Calculated properties

Within rev-vdW-DF2, the formation of CH$_{3}$CH(CH$_{3}$)O* and H* from CH$_{3}$CH(CH$_{3}$)OH* on the Ir(111) slab with EtCp preadsorbed at a surface density of 1.9 nm⁻² (A = 1.61 nm²) is found to have a transition-state O–H bond length for the bond being broken of 1.43 angstrom, an absolute value of the transition-state imaginary frequency, frozen slab of 934 cm⁻¹, a net adsorbate charge at the transition state from Bader analysis of -0.24 e and a ZPVE correction to the forward barrier height of -0.19 eV.